r2SCAN on HSE06 geometries gives a substitutional Se impurity in elemental silicon-I (charge +1, spin 1/2, about Td symmetry, nucleus: Si with 3 Si at 2.34 Å and 1 Se at 2.53 Å, with the most spin, mean of 4 alike) a net spin on the atom (in its Voronoi cell) of 0.117 electrons.